Calculated properties

Task: estimate the DFT (r2SCAN) result for LaMg2Si2 (space group I4/mmm).
Answer: formation energy per atom -0.5 eV per atom

Task: estimate the vdW-DF3-opt2 result for Sc2O2Se (space group P-3m1) (remark: without LO-TO splitting).
Answer: maximum zone-center phonon frequency (no LO-TO splitting) 495 cm-1

Q: What does DFT (r2SCAN) give for Cs2ThSnS4 (space group P2/m)?
A: The formation energy per atom is -1.6 eV per atom.

Q: What does MACE-MPA-0 (machine-learned potential) give for W3S8O (space group Cmmm) (at p = 8 GPa) (remark: without LO-TO splitting)?
A: The maximum zone-center phonon frequency (no LO-TO splitting) is 538 cm-1.

Task: estimate the DFT (PBEsol) result for La6IrO12 (space group R-3).
Answer: cell parameter a 10.22 angstrom, c-axis length 9.845 angstrom, mass density 6.808 g/cm^3 and ⟨d_NN⟩ 2.186 angstrom

Q: What does DFT (LDA) give for GePb2C2Sn (space group P3m1)?
A: The lowest zone-center optical phonon frequency (negative if imaginary) is 36.81 cm-1.

Q: What does DFT (r2SCAN) give for SrP2O6 (space group P-31m)?
A: The static k value is 9.

Task: estimate the DFT (r2SCAN) result for ScAgCuSi (space group F-43m) (at the lattice parameters of ScAgCuAl).
Answer: ⟨d_NN⟩ 2.760 angstrom and avg. NN distance at the Si site (8 neighbors) 2.760 angstrom

Q: What does DFT (r2SCAN) give for BeCdGe2As4 (space group I-4) (uniaxial strain ε = +2% along [001])?
A: The computed band gap E_g is 0.6 eV.

Task: estimate the PBEsol+D3(BJ) result for RbCl2 (space group I4/mmm) (remark: without LO-TO splitting).
Answer: maximum zone-center phonon frequency (no LO-TO splitting) 354 cm-1

Q: What does DFT (LDA) give for CaGeF6 (space group Fm-3m) (remark: without LO-TO splitting)?
A: The maximum zone-center phonon frequency (no LO-TO splitting) is 697 cm-1.

Q: What does MACE-MPA-0 (machine-learned potential) give for Rh3IrAl4 (space group P4/mmm)?
A: The G_VRH is 105.9 GPa, the modulus of elasticity (Hill average) is 273.1 GPa, the C11 is 335.6 GPa, the C12 is 156.5 GPa, the C13 is 160.1 GPa and the C33 is 323.0 GPa.

Task: estimate the rVV10 result for Al2SeSBr2 (space group P-1) (remark: doubtful: it relaxed to a cell whose proportions differ from the given one's by over 8%).
Answer: lowest zone-center optical phonon frequency (negative if imaginary) 42.95 cm-1

Task: estimate the OFR2 result for Ga3AlAs3N (space group Pmm2) (at the lattice parameters of Ga3AlP3N).
Answer: DOS within ~0.2 eV of E_F 0.036 states/eV per atom

Q: What does B1WC give for Y2MoO6 (space group I-42m) (at the lattice parameters of Lu2MoO6)?
A: The computed minimum direct band gap is 5.296 eV.

Task: estimate the PET-OMat-S (machine-learned potential) result for InAl5 (space group Pmmm) (remark: doubtful: it relaxed to a cell whose proportions differ from the given one's by over 8%).
Answer: incompressibility 56 GPa